DFT-r2SCAN run on HfTaFe4 in F-43m finished: number of electrons in occupied 5d states per Hf atom = 3.2, hafnium 5d band centre (filled states only, Fermi level at zero) = -2.71 eV, number of electrons in occupied 5d states per Ta atom = 4.0, tantalum 5d band centre (filled states only, Fermi level at zero) = -2.68 eV, number of electrons in occupied 3d states per Fe atom = 6.7, iron 3d band centre (filled states only, Fermi level at zero) = -2.71 eV
DFT-r2SCAN run on Li4Mn3HfS8 in R-3m finished: total magnetic moment per atom = 0.24 Bohr magnetons per atom
DFT-r2SCAN run on Y2Pt3AlSi4 in P-4m2 finished: intensity reflection coefficient at 450 nm = 45 %, intensity reflection coefficient at 550 nm = 44 %, intensity reflection coefficient at 633 nm = 46 %, intensity reflection coefficient at 650 nm = 46 %
r2SCAN+rVV10 run on Li2AgBr3 in Imm2 finished: calculated electronic band gap = 3.29 eV
r2SCAN+rVV10 run on Na2PoCl6 in Pnnm finished: ΔE_f = -1.49 eV/atom
r2SCAN+U run on Mg2Cr2O7 in C2/m finished: Mg-site V_zz = 0.52 ×10²¹ V/m², Mg-site field-gradient asymmetry parameter = 0.67, modulus of the magnesium nuclear quadrupole coupling e²Qq/h = 2.50 MHz, highest nuclear quadrupole resonance frequency of magnesium = 0.698 MHz, Cr-site V_zz = -0.73 ×10²¹ V/m², Cr-site field-gradient asymmetry parameter = 0.62
DFT-r2SCAN run on Cs2Co3(N3)8 in P21/c finished: d_NN(N–N) = 1.15 Å, shortest Co–N bond length = 2.03 Å, shortest Cs–N bond length = 3.15 Å
r2SCAN+rVV10 run on C20H17NO in P-1 finished: m_e* at 19° from the ab-plane normal = 4.7 m_e, effective electron mass at 8° to the [11−1] direction = 6.8 m_e, effective electron mass at 20° to the [1−10] direction = 13 m_e
r2SCAN+rVV10 run on C7H4CuN4O3 in P-1 finished: number of electrons in occupied 3d states per Cu atom = 9.2, occupied Cu 3d band center relative to the valence band maximum = -3.02 eV, number of electrons in occupied 2p states per C atom = 2.5, occupied C 2p band center relative to the valence band maximum = -5.90 eV, number of electrons in occupied 2p states per O atom = 4.9, occupied O 2p band center relative to the valence band maximum = -5.13 eV
r2SCAN shifted to the HSE06 gap run on K2TeF6 in P42/mnm finished: refractive index n (λ → ∞) = 1.51, high-frequency dielectric constant = 2.28, 589 nm refractive index = 1.53, long-wavelength birefringence = 0.014, optical birefringence at 589 nm = 0.012, Abbe value = 30
DFT-r2SCAN run on AuGaGe in F-43m finished: ε_2 at 3 eV excluding the intraband (Drude) term = 10, ε_2 at 5 eV excluding the intraband (Drude) term = 4.2
DFT-HSE06 run on Gd2(CN2)NI in Cmmm finished: calculated min. direct gap = 2.63 eV, calculated E_g^SOC = 2.63 eV